compound & symmetry & system & theory & remark & substitutional energy [eV] \\
\hline
Ga2Se2Te & I41md & Pb substituting for Ga, 1 in 12 & HSE06 & doubtful: it includes the strain energy of another functional's geometry & 1.56 \\
In$_3$GaAs$_4$ & P-4m2 & Ge$_\text{In}$ (site 3 of 3), 1 in 12 & r2SCAN+D3(BJ) & doubtful: it includes the strain energy of another functional's geometry & 1.26 \\